Mo3Al (space group No. 223), magnesium dopant on a molybdenum site
functional: r2SCAN
ΔV_rel, 216-site supercell: 3.3 Å3
d_min(defect–Mo): 2.56 Å
Bader charge on the Mg point-defect atom: 1.57 e

α-quartz silica (space group No. 154), cadmium dopant on a silicon site, minimum-energy configuration at every charge state
functional: HSEsol
remark: not checked against measurements
charge-state -1 relaxation volume, Fermi level pinned to the valence band edge: 24.7 Å3
V_rel (q = -1, EF = CBM): 8.0 Å3

zinc blende SiGe, mercury dopant on a silicon site, atomically ordered alloy, global-minimum geometry for each charge state q
functional: HSE06
remark: not checked against measurements
charge-state -2 relaxation volume, Fermi level pinned to the valence band edge: 11.6 Å3
V_rel (q = -2, EF = CBM): 17.2 Å3
change in formation energy per unit tensile biaxial strain in the (001) plane for charge state -2 with the Fermi level at the valence band maximum: -80 meV/%
strain coefficient of the formation energy for uniaxial stress along [110], tension positive, charge state q = -2, EF = VBM: -38 meV/%

hexagonal gallium nitride, potassium dopant on a gallium site, minimum-energy configuration at every charge state
functional: r2SCAN
remark: not checked against measurements
charge-state -2 relaxation volume, Fermi level pinned to the valence band edge: 15.5 Å3
V_rel (q = -2, EF = CBM): 4.1 Å3
change in formation energy per unit tensile biaxial strain in the (001) plane for charge state -2 with the Fermi level at the valence band maximum: -271 meV/%
strain coefficient of the formation energy for uniaxial stress along [100], tension positive, charge state q = -2, EF = VBM: -91 meV/%

monoclinic ZrO2 (space group P21/c), Sb on Zr's site, in its lowest form at each charge
functional: DD-r2SCAN
remark: not checked against measurements
charge-state -1 relaxation volume, Fermi level pinned to the valence band edge: 11.3 Å3
V_rel (q = -1, EF = CBM): 11.0 Å3
change in formation energy per unit tensile biaxial strain in the (001) plane for charge state -1 with the Fermi level at the valence band maximum: -163 meV/%
strain coefficient of the formation energy for uniaxial stress along [100], tension positive, charge state q = -1, EF = VBM: -103 meV/%

Mo (space group Im-3m), I on Mo's site
functional: r2SCAN
ΔV_rel, 216-site supercell: 4.9 Å3
d_min(defect–Mo): 2.78 Å
Bader charge on the I point-defect atom: -0.67 e

Ni5Al3 (space group No. 65), chlorine dopant on an aluminum site, Al site at Wyckoff position 2b, cell with a < b
functional: r2SCAN
ΔV_rel, 192-site supercell: 5.1 Å3
d_min(defect–Ni): 2.21 Å
Cl defect-atom offset from the site center, Δr: 0.33 Å
Bader charge on the Cl point-defect atom: -0.67 e

CuAu-I ordered InGaAs2 (space group P-4m2), interstitial Cr, an ordered alloy, in the lowest form on its migration path
functional: r2SCAN
remark: a rival form or path lies close; not checked against measurements
charge-state +1 relaxation volume, Fermi level pinned to the valence band edge: 14.9 Å3
V_rel (q = +1, EF = CBM): 30.2 Å3

beta-silicon carbide, niobium dopant on a silicon site, minimum-energy configuration at every charge state
functional: DD-r2SCAN
remark: not checked against measurements
charge-state +1 relaxation volume, Fermi level pinned to the valence band edge: 7.3 Å3
V_rel (q = +1, EF = CBM): 7.0 Å3
change in formation energy per unit tensile biaxial strain in the (001) plane for charge state +1 with the Fermi level at the valence band maximum: -143 meV/%
strain coefficient of the formation energy for uniaxial stress along [110], tension positive, charge state q = +1, EF = VBM: -76 meV/%

β-silicon nitride (space group No. 176), defect pair of a phosphorus dopant on a silicon site and a carbon dopant on a silicon site, minimum-energy configuration at every charge state
functional: DD-r2SCAN
remark: not checked against measurements
charge-state +1 relaxation volume, Fermi level pinned to the valence band edge: -7.8 Å3
V_rel (q = +1, EF = CBM): -5.6 Å3
change in formation energy per unit tensile biaxial strain in the (001) plane for charge state +1 with the Fermi level at the valence band maximum: 41 meV/%
minimum ∂E_form/∂ε over orientations, uniaxial tension along [100] with lateral relaxation, charge state +1, Fermi level at Ev: -66 meV/%
strain coefficient of the formation energy (tension positive) for uniaxial loading along [100] with free lateral relaxation, most positive over orientations, charge +1, Fermi level at EV: 115 meV/%

nickel monoaluminide (space group No. 221), cobalt dopant on a nickel site
functional: r2SCAN
remark: it's magnetic in only some functionals
ΔV_rel, 216-site supercell: 0.1 Å3
d_min(defect–Al): 2.48 Å
Bader charge on the Co point-defect atom: -1.97 e
on-site magnetic moment of the Co point defect, component along the net moment of the supercell: 1.13 μ_B

TiSi (space group Pnma), Pt on Si's site
functional: r2SCAN
ΔV_rel, 192-site supercell: 7.4 Å3
d_min(defect–Si): 2.38 Å
Bader charge on the Pt point-defect atom: -2.27 e